{"formula": "SH adsorbate on the (101) surface of α-cristobalite SiO₂ with a single silanol coverage of 4.9 per nm²", "case": "intact molecule, surface coverage 0.61 nm^-2", "xc": "rev-vdW-DF2//r²SCAN+rVV10", "remark": "the same calculation in r2SCAN+rVV10 missed its lab check", "adsorption energy, defined as E(adsorbate/surface) − E(surface) − E(free adsorbate) [eV]": -0.40}